First-principles data

With DFT-PBEsol, we obtain for LaGeBi (space group Cmcm) an electrical resistivity of a square nanowire 8 nm wide at 300 K (with SOC) of 42.1 micro-ohm cm. Calculations on Ba2PdSn6 (space group P-3m1) with DFT-PBEsol yield an electrical resistivity of a square nanowire 8 nm wide at 300 K (with SOC) of 53.1 micro-ohm cm. With DFT-PBEsol, we obtain for Zr2TlC (space group P63/mmc) an electrical resistivity of a square nanowire 8 nm wide at 300 K (with SOC) of 23.9 micro-ohm cm.